Computed values

When TiY₂BaN₄ (Cmcm, #63) is calculated with r²SCAN, the K0 is 131 GPa.
We ran r²SCAN+rVV10 on TiAg₃S₄ (P4̄3m, #215) and found that its K0 is 28 GPa.
When Ni9CuGa2 (P4/mmm) is calculated with r²SCAN, the K0 is 203 GPa.
When As₂Se₂S (C2/m, #12) is calculated with r²SCAN+rVV10, the K0 is 22 GPa.
We ran r²SCAN on CrMoAs₄ (Cm, #8) and found that its K0 is 109 GPa.
When GaSbTe₃ (P2₁/m, #11) is calculated with r²SCAN+rVV10, the K0 is 22 GPa.
We ran r²SCAN on TiCaGeO₅ (C2/c, #15) and found that its K0 is 123 GPa.
We ran r²SCAN+rVV10 on ZnHgTe₂ (Pmn2₁, #31) and found that its K0 is 47 GPa.